Compound; Symmetry; Case; Functional; Remark; Result
hydrogen-terminated silicon (100)-(2×1) with one hydrogen atom at each end of every dimer; -; band of the symmetric N-C stretch of CH3 bonded to N (2 modes per cell) at the reacting site after the step Si-H* + HfCp(NMe2)3 → Si-Hf(C5H5)(NMe2)2* + HNMe2, 1.2 nm² cell; rev-vdW-DF2; the product may have lower forms; intensity-weighted band centre (harmonic) 932 1/cm
Q³ α-cristobalite SiO2(101) surface (4.9 SiOH nm⁻²); -; band of the O-H stretch of OH bonded to Hf and Si (one mode per cell) at the reacting site before the step O-Hf(NEtMe)(OH)2* + H2O → O-Hf(OH)3* + HNEtMe (earlier: Hf(NEtMe)4 binds at O-H and loses NEtMe as HNEtMe, then H2O replaces the grafted group's NEtMe with OH, releasing HNEtMe (twice)), 1.6 nm² cell; rev-vdW-DF2; such values missed their lab check in r2SCAN+rVV10; ν̃_harm 3593 1/cm
2H-tungsten diselenide; -; P dopant on a Se site, 2H polytype, at the measured lattice, charge 0, C3v symmetry, local vibrational mode: the 2nd highest of 2, mainly a stretch of W-P, degenerate; HSE06; -; ν_harm 359 1/cm
wurtzite gallium nitride; P6_3mc; Al–Be complex (Al(Ga)–Be(i)), charge +2, Cs symmetry, local vibrational mode: the 3rd highest of 10 found about its light atoms; HSE06 at r²SCAN's lattice; further local modes may be missing; ν_harm 785 1/cm